Calculated properties

reaction Mo(N(CH3)2)2(NH3)* → Mo(N(CH3)2)2(NH2)* + H* on Mo/N-terminated β-Mo2N(001)
functional: optB88-vdW//rev-vdW-DF2
remark: this method puts whole depositions too far uphill
ΔE_rxn (species adsorbed separately): -0.17 eV

polar orthorhombic (Pca21) ZrO2 with Ti on 6.25% of the cation sites, (001) film at 0% biaxial strain, one quasi-random Zr30Ti2O64 cell, single domain, axis 1 the long one and 3 along the polarization as counted from fluorite
functional: r2SCAN meta-GGA
remark: not checked against measurements
effective piezoelectric coefficient d33,f of a clamped film along the film normal: -5.44 pm/V

α-cristobalite SiO2(101) with 4.9 single silanols per nm², C atom (in C4H11OSi; bonded to 3 H and C) of the adsorbed product of the step O-H* + SiMe3(OEt) → O-SiMe2(OEt)* + CH4, coverage 0.61 per nm²
functional: PBEsol ΔSCF on r2SCAN+rVV10 geometries
remark: not checked against measurements; the product may have lower forms
core-level C 1s binding-energy shift (relative to C bonded to 3 H and C in gaseous SiMe3(OEt)): 0.17 eV

HI* + * → H* + I* on Si-terminated TaSi2(10-12), with * a surface site
functional: optB88-vdW//rev-vdW-DF2
remark: the same calculation in rev-vdW-DF2 missed its lab check
activation barrier relative to the adsorbed reactant: 0.05 eV
transition-state level on the energy profile, with the gas-phase reactant as zero: -0.33 eV

nickel monosilicide in Pnma, free-standing (010) slab, 2.34 nm thick,, 14 ML, T = 300 K, I ∥ [100], atomic-sphere projection
functional: r2SCAN meta-GGA
ballistic conductance projected onto layer 1 from the top (Ni + Si), normalized to the total: 9.6 %
ballistic conductance projected onto layer 2 from the top (Ni + Si), normalized to the total: 6.9 %
ballistic conductance projected onto layer 3 from the top (Ni + Si), normalized to the total: 6.5 %
ballistic conductance projected onto layer 4 from the top (Ni + Si), normalized to the total: 6.6 %
ballistic conductance projected onto layer 5 from the top (Ni + Si), normalized to the total: 6.6 %
ballistic conductance projected onto layer 6 from the top (Ni + Si), normalized to the total: 6.7 %

ZnO (wurtzite), Be content 8.33% of cation sites, (0001) thin film under +2% biaxial strain, one quasirandom Zn44Be4O48 supercell
functional: DFT-LDA
remark: the same calculation in r2SCAN+rVV10 missed its lab check
basal-plane high-frequency permittivity ε∞,11, 3 ∥ c: 4.72
ion-clamped dielectric constant parallel to c: 4.73

overall reaction Mo(C6H6)2(g) + 6 N2H4(g) → Mo(s) + 12 HCN(g) + 12 H2(g)
functional: rev-vdW-DF2
remark: this method missed its lab check, putting depositions too far uphill
ZPE-uncorrected reaction energy (electronic energies only): 12.93 eV
ΔrG at 200 °C, pi = 1 bar for every gas: -2.21 eV
ΔrG at 300 °C, pi = 1 bar for every gas: -4.66 eV
ΔrG at 400 °C, pi = 1 bar for every gas: -7.14 eV

the reaction Ta(N(CH3)2)3(NH2)* → Ta(N(CH3)2)2(NH2)* + N(CH3)2* on N-terminated ε-TaN(10-11)
functional: harmonic transition-state theory on rev-vdW-DF2
remark: this method missed its lab check on barriers
lg(k_fwd/s⁻¹) at 200 °C: 8.1
lg(k_fwd/s⁻¹) at 300 °C: 9.2
lg(k_fwd/s⁻¹) at 400 °C: 9.9
log10 kb (s⁻¹ per site, unit coverages) at 300 °C: 1.7